DFT results

Compound; System; Theory; Remark; Result
H in fcc Ir at the Σ = 11 symmetric tilt boundary, GB plane (113), rotation axis [1-10]; one impurity atom per 0.86 nm²; GGA-PBEsol; the same calculation in r2SCAN missed its lab check; ΔE_seg for the lowest-energy segregation site, bulk Ir interstitial reference (negative = attractive) -0.38 eV
C at the Ir(111)/α-quartz SiO2(0001) coincidence interface with O-terminated SiO2; solute occupying the most compressed Ir site, one per 0.83 nm², surface cells matched 13:4, rotated by 13.9°, SiO2 strained -0.4% and -0.4%; r²SCAN; "not checked against measurements; an idealized interface, with no sites tried inside the SiO2; the partner has distorted; a lower, rearranged form isn't counted; the solute relaxes over 1 Å off that site"; energy of the segregated solute minus that of the solute on an interstitial site in bulk Ir -1.03 eV
H at the Ir(111)/TiN(111) coincidence interface with N-terminated TiN; most stable interstitial configuration, interfacial area of 1.02 nm² per solute, 16:13 surface-cell matching, rotated 13.9°, strains of 0.8% and 0.8% applied to TiN; r²SCAN; "not checked against measurements; an idealized interface, with no sites tried inside the TiN"; energy of the segregated solute minus that of the solute on an interstitial site in bulk Ir -1.16 eV